Computed values

Li8CoO6 (P63cm) by r2SCAN+U -> maximum longitudinal piezoelectric strain coefficient 0.597 pC/N, piezoelectric coefficient e_33 along the direction of its maximum 0.11 C/m2, largest transverse piezoelectric stress coefficient e31,f of a film clamped in plane 0.12 C/m2, hydrostatic piezoelectric coefficient d_h 1.5 pC/N, minimum principal converse piezoelectric coefficient d with the field along the polar axis 0.1 pC/N, maximum shear piezoelectric coefficient 0.8 pC/N
LiV3O6 (R3) by r2SCAN+U -> maximum longitudinal piezoelectric strain coefficient 8.0 pC/N, piezoelectric coefficient e_33 along the direction of its maximum 1.73 C/m2, largest transverse piezoelectric stress coefficient e31,f of a film clamped in plane 1.41 C/m2, hydrostatic piezoelectric coefficient d_h 2.07 pC/N, maximum shear piezoelectric coefficient 13.7 pC/N
FeIn3Ti2O10 (P21) by r2SCAN+U -> maximum longitudinal piezoelectric strain coefficient 1.9 pC/N, piezoelectric coefficient e_33 along the direction of its maximum 0.25 C/m2, largest transverse piezoelectric stress coefficient e31,f of a film clamped in plane 0.50 C/m2, hydrostatic piezoelectric coefficient d_h 0.7 pC/N, minimum principal converse piezoelectric coefficient d with the field along the polar axis -1.4 pC/N, maximum shear piezoelectric coefficient 2.9 pC/N
Li2MnSiS4 (I-4) by r2SCAN -> maximum longitudinal piezoelectric strain coefficient 4.3 pC/N, piezoelectric coefficient e_33 along the direction of its maximum 0.21 C/m2, largest transverse piezoelectric stress coefficient e31,f of a film clamped in plane 0.23 C/m2, hydrostatic piezoelectric coefficient d_h 0.0 pC/N, maximum shear piezoelectric coefficient 11.1 pC/N
BaFe2O4 (Cmc21) by r2SCAN+U -> maximum longitudinal piezoelectric strain coefficient 8.6 pC/N, piezoelectric coefficient e_33 along the direction of its maximum 0.67 C/m2, largest transverse piezoelectric stress coefficient e31,f of a film clamped in plane 0.47 C/m2, hydrostatic piezoelectric coefficient d_h 3.6 pC/N, minimum principal converse piezoelectric coefficient d with the field along the polar axis -4.7 pC/N, maximum shear piezoelectric coefficient 10.2 pC/N
Ni2FeSbO6 (R3) by r2SCAN+U -> maximum longitudinal piezoelectric strain coefficient 3.1 pC/N, piezoelectric coefficient e_33 along the direction of its maximum 0.63 C/m2, largest transverse piezoelectric stress coefficient e31,f of a film clamped in plane 0.55 C/m2, hydrostatic piezoelectric coefficient d_h 0.8 pC/N, minimum principal converse piezoelectric coefficient d with the field along the polar axis 0.19 pC/N, maximum shear piezoelectric coefficient 6.2 pC/N
Ag2MnSnS4 (I-4) by r2SCAN -> maximum longitudinal piezoelectric strain coefficient 8.8 pC/N, piezoelectric coefficient e_33 along the direction of its maximum 0.34 C/m2, largest transverse piezoelectric stress coefficient e31,f of a film clamped in plane 0.39 C/m2, hydrostatic piezoelectric coefficient d_h 0.0 pC/N, maximum shear piezoelectric coefficient 18.2 pC/N
Mg4MnSe5 (I-4) by r2SCAN+rVV10 -> maximum longitudinal piezoelectric strain coefficient 5.29 pC/N, piezoelectric coefficient e_33 along the direction of its maximum 0.26 C/m2, largest transverse piezoelectric stress coefficient e31,f of a film clamped in plane 0.24 C/m2, hydrostatic piezoelectric coefficient d_h 0.0 pC/N, maximum shear piezoelectric coefficient 9.2 pC/N
Zn3MnFe8O16 (P-4m2) by r2SCAN+U -> maximum longitudinal piezoelectric strain coefficient 0.6 pC/N, piezoelectric coefficient e_33 along the direction of its maximum 0.11 C/m2, largest transverse piezoelectric stress coefficient e31,f of a film clamped in plane 0.10 C/m2, hydrostatic piezoelectric coefficient d_h 0.0 pC/N, maximum shear piezoelectric coefficient 1.1 pC/N
Ba2AlV2F11 (P32) by r2SCAN+U -> maximum longitudinal piezoelectric strain coefficient 20.5 pC/N, piezoelectric coefficient e_33 along the direction of its maximum 0.64 C/m2, largest transverse piezoelectric stress coefficient e31,f of a film clamped in plane 0.56 C/m2, hydrostatic piezoelectric coefficient d_h 9.1 pC/N, minimum principal converse piezoelectric coefficient d with the field along the polar axis -5.7 pC/N, maximum shear piezoelectric coefficient 22.8 pC/N
Na2FeAlSi4O12 (C2) by r2SCAN+U -> maximum longitudinal piezoelectric strain coefficient 0.5 pC/N, piezoelectric coefficient e_33 along the direction of its maximum 0.08 C/m2, largest transverse piezoelectric stress coefficient e31,f of a film clamped in plane 0.13 C/m2, hydrostatic piezoelectric coefficient d_h 0.1 pC/N, minimum principal converse piezoelectric coefficient d with the field along the polar axis -0.2 pC/N, maximum shear piezoelectric coefficient 1.65 pC/N
PaV3O6 (R3) by r2SCAN -> maximum longitudinal piezoelectric strain coefficient 4.3 pC/N, piezoelectric coefficient e_33 along the direction of its maximum 0.69 C/m2, largest transverse piezoelectric stress coefficient e31,f of a film clamped in plane 0.98 C/m2, hydrostatic piezoelectric coefficient d_h 4.3 pC/N, minimum principal converse piezoelectric coefficient d with the field along the polar axis -2.9 pC/N, maximum shear piezoelectric coefficient 8.2 pC/N